NiPd2Al3 [P4/mmm]
functional: r2SCAN
unscreened plasma energy of free electrons: 7.37 eV
least unscreened plasma energy over polarisations: 6.90 eV
lowest plasmon: 18.08 eV
plasmonic quality −ε1/ε2 at 633 nm: 1.0
sunlight absorbed by an opaque piece: 31 %
daylight through a 10 nm film: 61 %

Hf3TiN4 [R-3m]
functional: r2SCAN
unscreened plasma energy of free electrons: 7.06 eV
least unscreened plasma energy over polarisations: 6.61 eV
lowest plasmon: 3.35 eV
width of clear window above plasmon: 0.00 eV
plasmonic quality −ε1/ε2 at 633 nm: 5.6
sunlight absorbed by an opaque piece: 14 %

MgZrZn10 [Pmmm]
functional: r2SCAN
unscreened plasma energy of free electrons: 4.33 eV
least unscreened plasma energy over polarisations: 3.45 eV
lowest plasmon: 13.03 eV
sunlight absorbed by an opaque piece: 39 %
daylight through a 10 nm film: 16 %
width of hyperbolic range: 0.00 eV

Cu2Ni3Se8 [C2/m]
functional: r2SCAN
unscreened plasma energy of free electrons: 2.87 eV
least unscreened plasma energy over polarisations: 2.29 eV
lowest plasmon: 20.02 eV
plasmonic quality −ε1/ε2 at 633 nm: 0.27
sunlight absorbed by an opaque piece: 41 %
daylight through a 10 nm film: 27 %

SrMg3Pt2 [C2/m]
functional: r2SCAN
unscreened plasma energy of free electrons: 3.53 eV
least unscreened plasma energy over polarisations: 2.97 eV
lowest plasmon: 6.82 eV
plasmonic quality −ε1/ε2 at 633 nm: 0.77
sunlight absorbed by an opaque piece: 33 %
daylight through a 10 nm film: 36 %

MoCuAl2 [Cmmm]
functional: r2SCAN
unscreened plasma energy of free electrons: 5.46 eV
least unscreened plasma energy over polarisations: 5.20 eV
lowest plasmon: 18.53 eV
sunlight absorbed by an opaque piece: 42 %
daylight through a 10 nm film: 22 %
width of hyperbolic range: 0.00 eV

PdTeI [P4_2/mmc]
functional: r2SCAN+rVV10
unscreened plasma energy of free electrons: 4.01 eV
least unscreened plasma energy over polarisations: 1.26 eV
lowest plasmon: 3.64 eV
width of clear window above plasmon: 0.00 eV
sunlight absorbed by an opaque piece: 46 %
daylight through a 10 nm film: 31 %

CuAg3Zn12 [P4/mmm]
functional: r2SCAN
unscreened plasma energy of free electrons: 8.75 eV
least unscreened plasma energy over polarisations: 8.50 eV
lowest plasmon: 11.45 eV
plasmonic quality −ε1/ε2 at 633 nm: 1.2
sunlight absorbed by an opaque piece: 18 %
daylight through a 10 nm film: 17 %

GaSn2Ge [I-42d]
functional: r2SCAN
unscreened plasma energy of free electrons: 4.32 eV
least unscreened plasma energy over polarisations: 4.17 eV
lowest plasmon: 13.68 eV
sunlight absorbed by an opaque piece: 54 %
daylight through a 10 nm film: 47 %
width of hyperbolic range: 0.00 eV

Mg6ZnSb [Amm2]
functional: r2SCAN
unscreened plasma energy of free electrons: 4.60 eV
least unscreened plasma energy over polarisations: 3.84 eV
lowest plasmon: 12.26 eV
plasmonic quality −ε1/ε2 at 633 nm: 0.73
sunlight absorbed by an opaque piece: 22 %
daylight through a 10 nm film: 13 %

Ti6TaNb2 [Ibam]
functional: r2SCAN
unscreened plasma energy of free electrons: 2.17 eV
least unscreened plasma energy over polarisations: 2.11 eV
lowest plasmon: 10.39 eV
sunlight absorbed by an opaque piece: 39 %
daylight through a 10 nm film: 14 %
width of hyperbolic range: 0.00 eV

Ca4Ag2ZnIn [R-3m]
functional: r2SCAN
unscreened plasma energy of free electrons: 4.59 eV
least unscreened plasma energy over polarisations: 4.43 eV
lowest plasmon: 7.10 eV
plasmonic quality −ε1/ε2 at 633 nm: 1.3
sunlight absorbed by an opaque piece: 30 %
daylight through a 10 nm film: 58 %

ordered Ag2In0.5Ga0.5 [C2/m]
functional: r2SCAN
unscreened plasma energy of free electrons: 7.64 eV
least unscreened plasma energy over polarisations: 7.07 eV
lowest plasmon: 8.89 eV
plasmonic quality −ε1/ε2 at 633 nm: 0.97
sunlight absorbed by an opaque piece: 22 %
daylight through a 10 nm film: 27 %

La3Pd4Ge2Si2 [Immm]
functional: r2SCAN
unscreened plasma energy of free electrons: 3.39 eV
least unscreened plasma energy over polarisations: 2.71 eV
lowest plasmon: 13.22 eV
plasmonic quality −ε1/ε2 at 633 nm: 0.04
sunlight absorbed by an opaque piece: 47 %
daylight through a 10 nm film: 44 %

LiBaTe2 [P4/nmm]
functional: r2SCAN+rVV10
unscreened plasma energy of free electrons: 4.30 eV
least unscreened plasma energy over polarisations: 0.09 eV
lowest plasmon: 2.13 eV
width of clear window above plasmon: 0.91 eV
sunlight absorbed by an opaque piece: 53 %
daylight through a 10 nm film: 90 %

Y2PtGe2 [P4/mbm]
functional: r2SCAN
unscreened plasma energy of free electrons: 2.48 eV
least unscreened plasma energy over polarisations: 2.35 eV
lowest plasmon: 15.06 eV
sunlight absorbed by an opaque piece: 51 %
daylight through a 10 nm film: 24 %
width of hyperbolic range: 0.00 eV

YSc2Se4 [Cmcm]
functional: r2SCAN
unscreened plasma energy of free electrons: 2.10 eV
least unscreened plasma energy over polarisations: 1.37 eV
lowest plasmon: 18.10 eV
sunlight absorbed by an opaque piece: 73 %
daylight through a 10 nm film: 82 %
width of hyperbolic range: 0.17 eV

Y4RhIn3 [P4/mmm]
functional: r2SCAN
unscreened plasma energy of free electrons: 3.57 eV
least unscreened plasma energy over polarisations: 2.22 eV
lowest plasmon: 12.25 eV
sunlight absorbed by an opaque piece: 44 %
daylight through a 10 nm film: 25 %
width of hyperbolic range: 0.00 eV

YIrP [I4_1md]
functional: r2SCAN
unscreened plasma energy of free electrons: 3.85 eV
least unscreened plasma energy over polarisations: 3.02 eV
lowest plasmon: 18.45 eV
sunlight absorbed by an opaque piece: 48 %
daylight through a 10 nm film: 29 %
width of hyperbolic range: 0.00 eV

CuTa2Se6 [C2/m]
functional: r2SCAN+rVV10
unscreened plasma energy of free electrons: 2.17 eV
least unscreened plasma energy over polarisations: 1.06 eV
lowest plasmon: 20.23 eV
sunlight absorbed by an opaque piece: 63 %
daylight through a 10 nm film: 42 %
width of hyperbolic range: 0.38 eV

MgNiIrAl [F-43m]
functional: r2SCAN
unscreened plasma energy of free electrons: 4.68 eV
least unscreened plasma energy over polarisations: 4.16 eV
lowest plasmon: 18.56 eV
plasmonic quality −ε1/ε2 at 633 nm: 0.53
sunlight absorbed by an opaque piece: 36 %
daylight through a 10 nm film: 31 %

BaCa2RhIn [P4/mmm]
functional: r2SCAN
unscreened plasma energy of free electrons: 3.12 eV
least unscreened plasma energy over polarisations: 2.77 eV
lowest plasmon: 8.79 eV
sunlight absorbed by an opaque piece: 54 %
daylight through a 10 nm film: 40 %
width of hyperbolic range: 0.00 eV

Zr4RhPd [Cmmm]
functional: r2SCAN
unscreened plasma energy of free electrons: 4.28 eV
least unscreened plasma energy over polarisations: 4.17 eV
lowest plasmon: 13.04 eV
plasmonic quality −ε1/ε2 at 633 nm: 0.22
sunlight absorbed by an opaque piece: 38 %
daylight through a 10 nm film: 18 %

Sc4Rh2Au [R-3m]
functional: r2SCAN
unscreened plasma energy of free electrons: 3.68 eV
least unscreened plasma energy over polarisations: 3.50 eV
lowest plasmon: 12.21 eV
plasmonic quality −ε1/ε2 at 633 nm: 0.23
sunlight absorbed by an opaque piece: 46 %
daylight through a 10 nm film: 34 %

Zn4As2P [Fd-3m]
functional: r2SCAN
unscreened plasma energy of free electrons: 3.12 eV
lowest plasmon: 15.66 eV
sunlight absorbed by an opaque piece: 60 %
daylight through a 10 nm film: 52 %
mean interband ε2 from 800 to 2500 nm: 13

AuTl2 [I4/mcm]
functional: r2SCAN
unscreened plasma energy of free electrons: 5.26 eV
least unscreened plasma energy over polarisations: 4.60 eV
lowest plasmon: 9.99 eV
plasmonic quality −ε1/ε2 at 633 nm: 0.51
sunlight absorbed by an opaque piece: 29 %
daylight through a 10 nm film: 20 %

YCo2Ga [R-3m]
functional: r2SCAN
unscreened plasma energy of free electrons: 4.56 eV
least unscreened plasma energy over polarisations: 3.58 eV
lowest plasmon: 13.78 eV
plasmonic quality −ε1/ε2 at 633 nm: 0.24
sunlight absorbed by an opaque piece: 42 %
daylight through a 10 nm film: 32 %

Ca2HfTiP4 [P2/m]
functional: r2SCAN
unscreened plasma energy of free electrons: 2.20 eV
least unscreened plasma energy over polarisations: 1.89 eV
lowest plasmon: 17.36 eV
sunlight absorbed by an opaque piece: 58 %
daylight through a 10 nm film: 46 %
width of hyperbolic range: 0.00 eV

CaPd9Sb2 [P4/mmm]
functional: r2SCAN
unscreened plasma energy of free electrons: 2.87 eV
least unscreened plasma energy over polarisations: 2.81 eV
plasmonic quality −ε1/ε2 at 633 nm: 0.19
sunlight absorbed by an opaque piece: 38 %
daylight through a 10 nm film: 19 %
width of hyperbolic range: 0.00 eV

NbVGaC [P-3m1]
functional: r2SCAN
unscreened plasma energy of free electrons: 3.84 eV
least unscreened plasma energy over polarisations: 2.19 eV
lowest plasmon: 18.47 eV
sunlight absorbed by an opaque piece: 47 %
daylight through a 10 nm film: 22 %
width of hyperbolic range: 0.00 eV

Mg3Rh2PdSn3 [P-62m]
functional: r2SCAN
unscreened plasma energy of free electrons: 3.87 eV
least unscreened plasma energy over polarisations: 3.29 eV
lowest plasmon: 15.58 eV
plasmonic quality −ε1/ε2 at 633 nm: 0.24
sunlight absorbed by an opaque piece: 44 %
daylight through a 10 nm film: 34 %

LaRhZnIn3 [Pmma]
functional: r2SCAN
unscreened plasma energy of free electrons: 3.72 eV
least unscreened plasma energy over polarisations: 3.33 eV
lowest plasmon: 12.72 eV
plasmonic quality −ε1/ε2 at 633 nm: 0.02
sunlight absorbed by an opaque piece: 44 %
daylight through a 10 nm film: 19 %